Simulation summary

1. amorphous-phase InGaZnO4, Ga atom (neighbours O at 1.88, 1.92, 2.00 and 2.14 Å; H at 1.60 Å; nearest metal Ga at 3.06 Å; 1.6 Å from the defect) at interstitial H (charge -1; as H on metal; nearest metals Ga at 1.6 Å, Ga at 2.6 Å, In at 2.7 Å, Zn at 2.9 Å and Ga at 3.0 Å): r²SCAN (remark: not checked against measurements; a learned potential made the glass; usually not the lowest form at this charge; without the cell's charged background, about 0.2 eV higher per unit of positive charge; with the core hole its sign may differ) initial-state Ga 1s binding-energy shift (relative to its element's mean in the defect-free film) -0.32 eV, initial-state Ga 1s binding-energy shift (relative to the same atom without the defect) -0.42 eV